{"formula": "Ir", "sg": "Fm-3m", "case": "in shear on (110) along [1-10], other stresses relaxed", "xc": "r2SCAN meta-GGA", "distance between the Ir-Ir neighbours that the load stretches most (at 0% shear strain) [Å]": 2.718, "distance between the Ir-Ir neighbours that the load stretches most (at 1.4% shear strain) [Å]": 2.727, "distance between the Ir-Ir neighbours that the load stretches most (at 3.5% shear strain) [Å]": 2.743, "distance between the Ir-Ir neighbours that the load stretches most (at 7% shear strain) [Å]": 2.770, "distance between the Ir-Ir neighbours that the load stretches most (at 10.5% shear strain) [Å]": 2.799}
{"formula": "OH-covered a-SiO₂ with 4.1 OH nm⁻²", "case": "reaction O-SiH2(NEt2)* → O-SiH3* + EtN=CHMe (β-hydride elimination; following O-H* + SiH2(NEt2)2 → O-SiH2(NEt2)* + HNEt2; the grafted Si is bonded to one O of the surface), in-plane supercell area 1.45 nm²", "xc": "ωB97M-V//r2SCAN+rVV10", "remark": "not checked against measurements; one patch of a glass that a learned potential made", "reaction energy (to the separated products) [eV]": 2.22, "reaction energy (to the adsorbed products, before desorption) [eV]": 1.37, "desorption energy of the gaseous product [eV]": 0.85}
{"formula": "bixbyite indium(III) oxide", "case": "Se on the O site, defect conc. 1E20/cm³, charge 0", "xc": "PBEsol (partly with r2SCAN force constants) + T-matrix and Boltzmann transport", "remark": "the same calculation in r2SCAN missed its lab check", "mean phonon-defect scattering rate from the mass change alone (0.5 THz) [ns⁻¹]": 0.0052, "mean phonon-defect scattering rate from the mass change alone (1 THz) [ns⁻¹]": 0.085, "mean phonon-defect scattering rate from the mass change alone (1.5 THz) [ns⁻¹]": 0.47, "mean phonon-defect scattering rate from the mass change alone (2 THz) [ns⁻¹]": 1.8, "mean phonon-defect scattering rate from the mass change alone (3 THz) [ns⁻¹]": 6.5, "mean phonon-defect scattering rate from the mass change alone (4 THz) [ns⁻¹]": 11}
{"formula": "adsorbate-free Si(001)-2×1 with SB steps in the rebonded configuration", "case": "reaction AsH3(g) → AsH2* + H* (dissociative adsorption) at two neighbouring rebonded atoms at a step's foot (bare Si and bare Si), in-plane supercell area 4.73 nm²", "xc": "RPBE//r2SCAN+rVV10", "remark": "r2SCAN+rVV10 missed its lab check on barriers; a structure isn't fully relaxed; its electronic state is in doubt; the steps were kept buckled, though a level form with spins is lower in some methods", "reverse barrier [eV]": 2.09}